r²SCAN predicts that Si on C's site next to Si on C's site in 4H-SiC in P63mc (4H polytype, charge +2, on the C site with 4 Si at 1.88 to 1.90 Å) (remark: such values missed their lab check; the frozen core may make Si's shifts 10 to 20% too large) has an initial-state Si 2p binding-energy shift from the perfect crystal (mean over 2 atoms 1.3 Å from the defect's centre) of -0.48 eV, an initial-state Si 2p binding-energy shift from the perfect crystal (one atom 1.8 Å from the defect's centre) of 0.92 eV, an initial-state Si 2p binding-energy shift from the perfect crystal (mean over 4 atoms 2.6 Å from the defect's centre) of 0.34 eV, an initial-state Si 2p binding-energy shift from the perfect crystal (one atom 3.3 Å from the defect's centre) of 0.87 eV and an initial-state Si 2p binding-energy shift from the perfect crystal (mean over 2 atoms 3.5 Å from the defect's centre) of 1.02 eV. HSE predicts that an O vacancy with 2 N in place of 2 O beside it near the interface of amorphous La2O3 on amorphous SiO2 (1.8 Å into the amorphous La2O3 from interface 1) (remark: one site in one model; involves a charge at which two N have bonded as N2 or its anion; the defect moves or rebonds away from this site; this method missed its lab check) has an isotropic N-14 hyperfine coupling of the atom with the most spin (charge state +3) of 12.0 MHz. DD-RSH-CAM gives the point defect Pt_Zn in orthorhombic MgZnO2 in Pmc2_1 (atomically ordered alloy) a distance from the Pt atom to its nearest neighbour, O (charge +3) of 1.87 Å, a displacement of the Pt atom from the lattice site (charge +3) of 0.30 Å, a distance from the Pt atom to its nearest neighbour, O (charge +2) of 2.00 Å, a displacement of the Pt atom from the lattice site (charge +2) of 0.28 Å, a distance from the Pt atom to its nearest neighbour, O (charge +1) of 2.04 Å and a displacement of the Pt atom from the lattice site (charge +1) of 0.36 Å. DD-PBE0 on r2SCAN geometries gives an extra Y atom in amorphous SiBCN with 8% H (Fermi level at mid-gap) (remark: not checked against measurements; the glass is a bond-switching model; the cell was lower at charge 0, which isn't counted; the guest binds to a flaw of the glass in some cells) a most stable charge state of 1 e. harmonic transition-state theory on optB88-vdW//rev-vdW-DF2 gives the reaction Mo(NH2)(HI)I2* → Mo(NH2)I2* + HI* on Mo/N-terminated β-Mo2N(001) (remark: the same calculation in rev-vdW-DF2 missed its lab check on barriers; the program warned about an electronic state) a log10 of the backward rate constant in s⁻¹ (300 °C, per site at unit coverages) of 7.8. PBEsol on r2SCAN geometries gives Sb migration by the vacancy mechanism in RhAl in Pm-3m (on Al's site, paired with a vacancy of Al) (remark: not checked against measurements) a solute-vacancy binding energy (positive if they attract) of 0.67 eV. PBEsol on rescaled r2SCAN geometries gives the Cu_Ru + B_i defect complex in hexagonal Ru in P6_3/mmc (supercell of 96 sites, pair distance 4.49 Å, 1 shared host neighbour, B with 6 neighbouring Ru) (remark: not checked against measurements) a binding energy (positive if they attract) of 0.043 eV. harmonic transition-state theory on RPBE//rev-vdW-DF2 predicts that the reaction OH* → H* + O* on Si/Ti-terminated Ti5Si3(0001) (remark: the program warned about an electronic state; an adsorbed atom has sunk below the surface) has a log10 of the backward rate constant in s⁻¹ (300 °C, per site at unit coverages) of -8.7. r2SCAN+rVV10 gives the reaction HCl(g) → HCl(surface, split or whole) on HCl/m-WO3(001) at a coverage of 2.8 HCl per nm², starting from the clean surface (1.08 nm^2 surface supercell) (remark: not checked against measurements) a mean reaction energy (from zero up to this coverage) of -0.92 eV and a mean reaction energy (from 1.8 per nm² up to this coverage) of -0.92 eV. r2SCAN-D4/SMD//B3LYP-D4 gives Si-H bond scission in SiH(NH2)2-H by OH⁻ in aqueous solution, as a model of hydrogen-rich nitride or polysilazane (associative pathway, 3 additional explicit waters, etchant concentration 1 mol/L) (remark: this method missed its lab check; the change with temperature is unreliable) a log10 of the Eyring rate per bond in s⁻¹ (80 °C, 1 mol/L of etchant) of 3.9. rev-vdW-DF2 gives CO2* → CO* + O* on Al/Ru-terminated RuAl(110) (remark: this method missed its lab check) an activation barrier from the adsorbed reactant of 0.11 eV and an energy of the transition state relative to the gas-phase reactant of -0.54 eV. transition-state theory with Eckart tunneling on ωB97M-V//ωB97X-D3(BJ) predicts that the gas-phase ligand exchange SiF4 + SiCl4 → SiClF3 + SiCl3F (remark: not checked against measurements) has a log10 of the reaction probability per collision (100 °C, high-pressure limit) of -28.4, a log10 of the reaction probability per collision (200 °C, high-pressure limit) of -23.4, a log10 of the reaction probability per collision (300 °C, high-pressure limit) of -20.1 and a log10 of the reaction probability per collision (400 °C, high-pressure limit) of -17.8. LDA predicts that indium-doped ZrO2 in the polar Pca2_1 phase, In on 6.25% of cation sites with compensating V_O on 1.56% of O sites (Zr30In2O63 SQS (one configuration), (111) film strained biaxially by -2%, collective polarization reversal, anions crossing the cation planes, Pbcm-mediated) (remark: not checked against measurements) has a switching barrier of 126.7 meV per formula unit, an energy of the reversed state relative to the start, with the dopants left in place of 8.4 meV per formula unit and a spontaneous polarization (half the charge switched along c) of 67.0 μC/cm². r2SCAN+rVV10 gives a C atom (in C5H7O2; bonded to H and 2 C) of reacted acetylacetone (enol) (split into C5H7O2 (on Zr) and H (on O)) on pristine monoclinic ZrO2(001) (adsorbate coverage of 0.93 per nm²) (remark: the surface is metastable, as it has a lower form; other products may be lower) a bond length C-H of 1.08 Å, a shortest bond length C-C of 1.39 Å, a longest bond length C-C of 1.40 Å and a height above the adsorbate-free surface's top heavy atom of 2.6 Å. r2SCAN + one-dimensional multiphonon theory with HSE06 coupling predicts that the point defect H_i in cubic BN in F-43m (spin-polarized, total moment 0 μB at charge state +1 and 1 μB at charge state 0) (remark: from an extrapolated curve; such values missed their lab check badly, and real capture can be far faster) has a direct multiphonon capture cross-section at 300 K (electron capture at charge +1) of 3e-14 cm². r2SCAN with a full core hole gives an O atom (neighbours Ga at 1.80 Å (which has 4 O), Zn at 1.88 Å (4 O), Zn at 2.03 Å (4 O)) in amorphous Ga-Zn-O with Ga:Zn = 1:1 (undefected host, quenched structure no. 2, broadening width 1 eV, energies corrected to reproduce the experimental peak in ZnO) (remark: such values missed their lab check; a learned potential made the glass) an onset of the O K-edge absorption (where the cross-section reaches 0.25 Mb) of 532.09 eV, a centroid of the O K-edge absorption (over 528 to 548 eV) of 538.64 eV, a peak energy of the O K-edge absorption (1st of 3 peaks) of 533.7 eV, a peak energy of the O K-edge absorption (2nd of 3 peaks) of 537.2 eV and a peak energy of the O K-edge absorption (3rd of 3 peaks) of 544.8 eV. r2SCAN+rVV10 on rev-vdW-DF2 geometries gives an ordered monolayer of the phosphonic acid C8H19O3P (R-PO(OH)2 → RPO3* + H2, R = octyl) on bare Ni(111) (3.21 molecules per nm², 1 per cell) (remark: not checked against measurements) a reaction energy per molecule (from the uncoated surface and the gas, negative if favourable) of -1.91 eV and a work function of the uncoated surface of 5.01 eV. BEEF-vdW on rev-vdW-DF2 geometries predicts that an ordered monolayer of the carboxylic acid C7H6O2 (R-COOH → RCOO* + ½ H2, R = phenyl) on pristine Rh(111) (2-molecule cell, 4.6 molecules/nm²) (remark: this kind of calculation missed its lab check; such changes were mostly too negative) has a change in work function on coating of -1.69 eV. r2SCAN+rVV10 predicts that the reaction Si-O + H2S → Si-SH + H-O of one molecule with one Si-O bond in fluorine-doped silicate glass (SiOF) with 7 at% F (Si36F8O68 supercell) (attack at the Si of one SiO4 unit, 1.62 Å bond taken as typical, leaving O shared by 2 Si with a bridging angle of 142°) (remark: the glass is a bond-switching model) has a zero-point correction to the energy of the molecule beside the bond before it reacts (relative to the free gas and the empty glass) of 0.05 eV, a zero-point correction to the transition-state energy (relative to the free gas and the empty glass) of 0.00 eV and a zero-point correction to the reaction energy (from the free gas and the empty glass) of 0.14 eV. r²SCAN predicts that an O atom (bonded to 2 In and 1 Ga; 3.58 Å from the defect) at interstitial H (charge +1; as a hydroxyl; nearest metals Zn at 2.3 Å, Zn at 2.4 Å, Ga at 2.4 Å, Ga at 2.5 Å and In at 3.0 Å) in amorphous oxide with a metal composition of In:Ga:Zn = 2:3:1 (remark: not checked against measurements; a learned potential made the glass; without the cell's charged background, about 0.2 eV higher per unit of positive charge; with the core hole its sign may differ) has an initial-state O 1s binding-energy shift (relative to its element's mean in the defect-free film) of -0.17 eV and an initial-state O 1s binding-energy shift (relative to the same atom without the defect) of 0.14 eV. PBEsol + transition-state theory with r2SCAN vibrations gives the Mo adatom on Mo/Si-terminated C11b MoSi2(110) (ideal cut) (remark: the same calculation in r2SCAN missed its lab check on pure metals' adatoms; its lowest form is Mo on Si's site plus Si adatom; this ideal face wouldn't be stable in equilibrium) a log10 of the defect's own diffusion coefficient in cm²/s at 300 °C (along [-110]) of -17.9. HSE predicts that C on O's site near the interface of amorphous SiO2 on β-Ga2O3(-201) (3.2 Å into the β-Ga2O3 from interface 1) (remark: one site in one model; one charge is only metastable; includes a wider rearrangement of the stack; an unsure charge correction; this method missed its lab check) has a transition level above valence band of β-Ga2O3 (+4/+3) of 4.62 eV. rev-vdW-DF2//r2SCAN+rVV10 gives the reaction H(surface) + 1/2 Cl2(g) → Cl(surface) + 1/2 H2(g) on diamond(111), with one H on each top C atom, after replacing 13.7 H per nm² by Cl (0.88 nm^2 surface supercell) (remark: r2SCAN+rVV10 missed its lab check on metals; this coverage is unstable against its neighbours, or a lower structure was missed) a mean reaction energy (from zero up to this coverage) of 1.17 eV. GGA-PBEsol predicts that an isolated Bi atom adsorbed at the B-type ledge of Ti(0001) (triangular microfacet geometry) has an energy at the step's foot relative to the terrace of -0.455 eV. HSE predicts that the Pt_Si–Li_i complex in diamond cubic Si in Fd-3m (spin-polarized, total moment 1 μB at charge state 0 and 2 μB at charge state -1) (remark: the spin is unsure) has a mass-weighted displacement ΔQ between the charge states (0/-1) of 1.47 amu^½ Å and a largest displacement of an atom between the charge states (0/-1) of 0.09 Å. transition-state theory on HSE06-D3(BJ)//r2SCAN+rVV10 predicts that the etch step (*Ge)3Ge(CH3) + HF(g) → (*Ge)2GeF(CH3) + *GeH (HF breaking the Ge-Ge back bond) on Ge(111) whose top-layer Ge atoms each carry one H (1.25 nm^2 surface supercell) (remark: r2SCAN+rVV10 missed its lab check on barriers) has a log10 of the rate of crossing the barrier in s⁻¹ (from the gas at 1 Torr, per free site, 25 °C) of -31.5, a log10 of the rate of crossing the barrier in s⁻¹ (from the gas at 1 Torr, per free site, 250 °C) of -16.8, a log10 of the rate of crossing the barrier in s⁻¹ (from the gas at 1 Torr, per free site, 600 °C) of -8.9 and a log10 of the rate constant of crossing the barrier in s⁻¹ (from the adsorbed state, 25 °C) of -24.7. HSE06-D3//r2SCAN+rVV10 gives SiHCl3 on unpassivated GaAs(110) (adsorbed as the whole molecule, 0.74 per square nanometre) (remark: the same calculation in r2SCAN+rVV10 missed its lab check; at best metastable, as a reacted form is lower in r2SCAN+rVV10) an adsorption energy (negative if bound) of -0.67 eV. r2SCAN+rVV10 predicts that the reaction N-AlMeCl* + H → N-AlMe* + HCl (ligand's removal by a hydrogen atom; following N-H* + AlMe2Cl → N-AlMeCl* + CH4; the grafted Al is bonded to one N and one NH2 of the surface) on (10-10) face of AlN with all outermost Al singly NH2-terminated and all outermost N singly H-terminated (slab area 0.93 nm² per cell) (remark: not checked against measurements; includes a rearrangement after desorption) has a desorption energy of the gaseous product of -0.29 eV. harmonic transition-state theory on RPBE//rev-vdW-DF2 predicts that the cleavage of one N atom from adsorbed CH2N to form CH2* and N* on the Sc/Si termination of ScSi(010) (axes chosen so that c < a < b) has a log10 of the forward rate constant in s⁻¹ (200 °C) of -2.1, a log10 of the forward rate constant in s⁻¹ (300 °C) of 0.5, a log10 of the forward rate constant in s⁻¹ (400 °C) of 2.3 and a log10 of the backward rate constant in s⁻¹ (300 °C, per site at unit coverages) of 3.4. DD-PBE0 on HSE06 geometries gives the point defect Li_Ga in cubic GaP (charge -1, spin 1/2, about C3v symmetry, nucleus: Li with 4 P at 2.33 to 2.54 Å, part of the defect, 2.54 Å from the atom with the most spin) an isotropic ⁷Li hyperfine coupling a of -2.15 MHz, an axial ⁷Li hyperfine coupling b (A∥ = a + 2b) of 1.73 MHz, a quadrupole coupling eQVzz/h of ⁷Li of -0.14 MHz and a net spin on the atom (in its Voronoi cell) of 0.049 electrons. transition-state theory on PBEsol with r2SCAN+rVV10's prefactor predicts that a single P atom adsorbed on Au(100) (remark: the same calculation in r2SCAN+rVV10 missed its lab check on barriers) has a rate per path of hopping in the easiest direction (25 °C) of 8.1e-06 s⁻¹, a rate per path of hopping in the easiest direction (100 °C) of 0.029 s⁻¹, a rate per path of hopping in the easiest direction (250 °C) of 320 s⁻¹ and a rate per path of hopping in the easiest direction (400 °C) of 55000 s⁻¹. PBEsol ΔSCF on HSE06 geometries predicts that an In atom (bonded to 1 H at 1.80 Å and 4 O at 2.11 to 2.17 Å; bonded to the added H; 1.8 Å into the amorphous InGaZn4O7 from the interface) at an O vacancy with added 2 H (charge +2; 1.4 Å into the amorphous InGaZn4O7 from the interface) in a stack of HfO2 on InGaZn4O7 (both amorphous) (remark: atoms' shifts narrowly missed their lab check; one small model of the interface; includes a wider rearrangement of the stack; atoms move off their sites) has a core-level In 3d binding-energy shift (relative to the same atom without the defect) of 0.01 eV, an initial-state part of the In 3d shift (relative to the same atom without the defect) of 0.15 eV and a final-state (screening) part of the In 3d shift (relative to the same atom without the defect) of -0.14 eV.